Calculated properties

Calculations on MoCdN2 (P6_3/mmc) with DFT-LDA yield an energy of formation of -0.38 eV/atom.

Calculations on BaLi2GeSe2S2 (Fmm2) with AM05 yield an energy of formation of -1.19 eV/atom.

Calculations on PdCu2Mg6 (P-3m1) with r2SCAN meta-GGA yield an energy of formation of -0.16 eV/atom.

Calculations on Cr2MoRu (R-3m) with MACE-MPA-0 (machine-learned potential) yield an energy of formation of 0.16 eV/atom.

Calculations on Nb3IrPt2 (P4/mmm) with PET-OMat-S (machine-learned potential) yield an energy of formation of -0.60 eV/atom.

Calculations on MnIrBr6 (R-3) with DFT (PBEsol) yield an energy of formation of -0.52 eV/atom.

With r2SCAN meta-GGA, we obtain for In5P4Sb (I-4m2) an energy of formation of -0.32 eV/atom.

With r2SCAN+rVV10, we obtain for Cr2MgO5 (Cmcm) (remark: doubtful: it includes the strain energy of another functional's geometry) an energy of formation of -2.24 eV/atom.

With r2SCAN meta-GGA, we obtain for Hg2Zn2SSe2Te (Pmm2) an energy of formation of -0.49 eV/atom.

With r2SCAN+D3(BJ)-ATM, we obtain for MgCdZnS3 (Cm) an energy of formation of -1.19 eV/atom.

Calculations on Al3GaAs2Sb2 (P3m1) with DFT (PBEsol) yield an energy of formation of -0.21 eV/atom.

Calculations on Sn6Cu3Ni2Co (R-3) with DFT (PBEsol) yield an energy of formation of -0.15 eV/atom.

With DFT-LDA, we obtain for CsPSSe2 (Immm) an energy of formation of -0.62 eV/atom.

Calculations on NbTaSi3As (Cm) with HSE06 hybrid DFT yield an energy of formation of -0.18 eV/atom.

Calculations on Zn4CdS3Se2 (R3m) with PBEsol+D3(BJ) yield an energy of formation of -0.70 eV/atom.

With HSE06 hybrid DFT, we obtain for Nb3Ta3C4 (Amm2) an energy of formation of -0.28 eV/atom.

With DFT-LDA, we obtain for AlRbCl6 (P1) (remark: doubtful: it includes the strain energy of another functional's geometry) an energy of formation of -1.49 eV/atom.

With DFT-LDA, we obtain for SnSrS2 (R-3m) (remark: doubtful: it includes the strain energy of another functional's geometry) an energy of formation of -1.36 eV/atom.

Calculations on HgCd4S5 (I-4) with PET-OMAD-S (machine-learned potential) yield an energy of formation of -0.54 eV/atom.

Calculations on half-Heusler PbPtHf with r2SCAN meta-GGA yield an energy of formation of -0.80 eV/atom.

With BLYP, we obtain for PtZn2Al (P63/mmc) an energy of formation of -0.57 eV/atom.

With HSE06+D3(BJ), we obtain for La4TeSe3S2 (Pm) an energy of formation of -2.11 eV/atom.

Calculations on scheelite-type calcium molybdate with RPA@r2SCAN yield an energy of formation of -2.63 eV/atom. When CaMoO4 (I41/a) is measured, the formation enthalpy is -1541.4 kJ/mol (single crystal, 298 K).

Calculations on Ga3InP4 (P3m1) with r2SCAN meta-GGA yield an energy of formation of -0.45 eV/atom.